DFT results

Formula	Space group	Functional	GH [GPa]	Young's modulus (Voigt–Reuss–Hill average) [GPa]	Highest zone-center phonon frequency of the computed cell [cm^-1]	Mixing enthalpy with respect to P2/m Na2LaYS4 and P2/m Na2LaYTe4 [meV/atom]	Poisson's ratio (Hill)	Longitudinal wave speed cL in a polycrystal [km/s]
monoclinic Na2LaYTeS3	Pm, monoclinic	PET-OMat-S (machine-learned potential)	18.96	47.99	246.5	36.88	0.265	3.925